DFT results

SiO2 on Si0.75Ge0.25(110) strained to Si, Si dangling bond (backed by three Si, a centre of the Pb family) near the interface, 1.0 Å into the Si0.75Ge0.25 from interface 1 / hybrid DFT (HSE06) (remark: one site in one model; shallow levels aren't counted) / stable charge with the Fermi level at the VBM of Si0.75Ge0.25 0.00 e / stable charge with the Fermi level at the CBM of Si0.75Ge0.25 -1 e
Si dangling bond (backed by two Ge and one Si) with Al in place of the Si near the interface of HfO2/SiO2 on Si0.75Ge0.25(001) strained to Si, 0.6 Å into the Si0.75Ge0.25 from interface 4, the lower (001) face of Si0.75Ge0.25 against SiO2 / HISS (remark: one site in one model; shallow levels aren't counted; the defect moves or rebonds away from this site) / stable charge with the Fermi level at the VBM of Si0.75Ge0.25 0.00 e / stable charge with the Fermi level at the CBM of Si0.75Ge0.25 -2 e
N on Si's site near the interface of pseudomorphic Si0.75Ge0.25 on Si(001), 3.7 Å into the Si from interface 1 / TASK (remark: one site in one model; shallow levels aren't counted) / stable charge with the Fermi level at the VBM of Si0.75Ge0.25 0.00 e / stable charge with the Fermi level at the CBM of Si0.75Ge0.25 -1 e